Computed values

With DFT (r2SCAN), we obtain for an O atom (bonded to 3 In and 1 Ga at 1.84 to 2.31 Å) in amorphous InGaZnO4 (cooled at 270 K/ps) (defect-free, quenched sample 4) (remark: such values missed their lab check; a learned potential made the glass) a quadrupole coupling C_Q of ¹⁷O of 3.16 MHz and a field-gradient asymmetry η of 0.79.
With HSE06 on r²SCAN geometries, we obtain for an O atom (bonded to 3 In and 1 Ga; 3.03 Å from the defect) at interstitial H (charge -1; as H on metal; nearest metals In at 1.9 Å, In at 2.2 Å, In at 2.6 Å, In at 3.2 Å and In at 3.3 Å) in amorphous In-Ga-Zn oxide (In:Ga:Zn = 10:1:1) (remark: such values missed their lab check; a learned potential made the glass; usually not the lowest form at this charge; the sign means little, as η is near 1) a quadrupole coupling C_Q of ¹⁷O of 2.50 MHz.
With HSE06 on r²SCAN geometries, we obtain for an O atom (bonded to 1 Ga and 2 Zn; 2.70 Å from the defect) at interstitial H (charge -1; as a hydroxyl; nearest metals Zn at 2.4 Å, Ga at 2.5 Å, Zn at 2.5 Å, Zn at 2.5 Å and Ga at 3.0 Å) in gallium zinc oxide (amorphous, 1 Ga per 2 Zn) (remark: such values missed their lab check; a learned potential made the glass; metals trap two of the electrons, and in HSE06 such forms are almost never as stable as charge +1) a quadrupole coupling C_Q of ¹⁷O of 5.67 MHz.
With DFT (r2SCAN), we obtain for an O atom (bonded to 3 In and 1 Zn; 2.55 Å from the defect) at interstitial H (charge -1; as H on metal; nearest metals Zn at 1.7 Å, In at 1.8 Å, Zn at 2.5 Å, In at 2.8 Å and Zn at 3.3 Å) in amorphous In-Zn oxide (In:Zn = 1:1) (remark: such values missed their lab check; a learned potential made the glass; usually not the lowest form at this charge) a quadrupole coupling C_Q of ¹⁷O of 1.65 MHz and a field-gradient asymmetry η of 0.53.